{"formula": "tetragonal NiAuIn4", "sg": "P4/mmm, No. 123", "xc": "PBEsol+DMFT", "maximum dynamically screened moment of a d shell in the paramagnetic state [μ_B]": 0.040, "largest equal-time local magnetic moment of any d shell [μ_B]": 0.949, "mass enhancement factor": 1.076}
{"formula": "tetragonal SrNiSn2Ge", "sg": "I4mm, No. 107", "xc": "PBEsol+DMFT", "maximum dynamically screened moment of a d shell in the paramagnetic state [μ_B]": 0.030, "largest equal-time local magnetic moment of any d shell [μ_B]": 0.943}
{"formula": "hexagonal Hf3Rh2In3", "sg": "P-62m, No. 189", "xc": "PBEsol+DMFT", "maximum dynamically screened moment of a d shell in the paramagnetic state [μ_B]": 0.047, "largest equal-time local magnetic moment of any d shell [μ_B]": 1.227, "mass enhancement factor": 1.025}
{"formula": "Na3VO3S", "sg": "R3c", "xc": "PBEsol+DMFT", "maximum dynamically screened moment of a d shell in the paramagnetic state [μ_B]": 0.045, "largest equal-time local magnetic moment of any d shell [μ_B]": 1.524}
{"formula": "CrB-type tantalum monoboride", "case": "niobium-on-tantalum substitution (NbTa), 12.5% Nb", "xc": "PBEsol+DMFT", "maximum dynamically screened moment of a d shell in the paramagnetic state [μ_B]": 0.000, "largest equal-time local magnetic moment of any d shell [μ_B]": 1.676}
{"formula": "Ba2FeNbO6", "sg": "Fm-3m", "xc": "PBEsol+DMFT", "remark": "not the ground state", "maximum dynamically screened moment of a d shell in the paramagnetic state [μ_B]": 4.703, "largest equal-time local magnetic moment of any d shell [μ_B]": 4.730}
{"formula": "orthorhombic SrRu2Ge2", "sg": "Fddd, No. 70", "xc": "PBEsol+DMFT", "maximum dynamically screened moment of a d shell in the paramagnetic state [μ_B]": 0.074, "largest equal-time local magnetic moment of any d shell [μ_B]": 1.420, "mass enhancement factor": 1.136}
{"formula": "tetragonal PdNi4Cu4(0 0 1) slab", "sg": "I4/mmm, No. 139", "case": "3.5 Å film", "xc": "PBEsol+DMFT", "maximum dynamically screened moment of a d shell in the paramagnetic state [μ_B]": 0.665, "largest equal-time local magnetic moment of any d shell [μ_B]": 1.021}